Formula  Symmetry  Case  Theory  Remark  Result
4H-SiC  #186  Oᵢ–Cᵢ, net spin 0 μB at charge +2 and 1 μB at charge +1  HSE06 + one-dimensional multiphonon theory  such values missed their lab check badly, and real capture can be far faster  direct nonradiative multiphonon hole capture cross section at room temperature, initial charge state +1 2.9e-20 cm²; direct nonradiative multiphonon hole capture cross section at T = 150 K, initial charge state +1 4.1e-21 cm²; direct nonradiative multiphonon hole capture cross section at T = 450 K, initial charge state +1 9.6e-20 cm²; direct multiphonon rate coefficient for hole capture at room temperature into the defect with initial charge q = +1 2.7e-13 cm³/s; thermal activation energy of σ_p near 300 K, hole capture by the defect in charge state +1 0.07 eV
diamond cubic Si  Fd-3m  As on Si's site next to As on Si's site, net spin 0 μB at charge +2 and 1 μB at charge +1  HSE06 + one-dimensional multiphonon theory  the pair isn't bound at some charges; other routes probably dominate; such values missed their lab check badly, and real capture can be far faster  direct nonradiative multiphonon hole capture cross section at room temperature, initial charge state +1 6.8e-24 cm²; direct nonradiative multiphonon hole capture cross section at T = 450 K, initial charge state +1 2.7e-23 cm²; direct multiphonon rate coefficient for hole capture at room temperature into the defect with initial charge q = +1 1.1e-16 cm³/s; thermal activation energy of σ_p near 300 K, hole capture by the defect in charge state +1 0.10 eV